Si<sub>40</sub>O<sub>70</sub> model of amorphous SiOₓ with x = 1.75, one H2O molecule, most stable location in one simulation box, center-to-nearest-atom distance in undisturbed glass: 2.82 Å, shortest contact: H···O 2.11 Å by r²SCAN on r²SCAN+rVV10 geometries (remark: not checked against measurements; the glass is a bond-switching model) => solution energy (from the free gas, negative if bound) -0.42 eV
transition state in the aqueous oxidation of the Si-H bond of Si(SiH3)3-H (a cluster model of silicon) by H2O2 with HF, 3 further explicit waters, etchant at 1 mol/L, its parts already together, one-step oxidation; at this point: Si-O forms, H-O forms, Si-H breaks, O-O breaks and 4 H transfers by ωB97M-V/SMD//B3LYP-D4 (remark: probably too high, as this functional overestimates saddles with a long O-O bond) => Si-H Wiberg bond order (bond to the leaving group) 0.61, intrinsic atomic orbital charge on the central Si 0.04 e, intrinsic atomic orbital charge on the leaving H 0.02 e, Si-O Wiberg bond order (forming bond) 0.13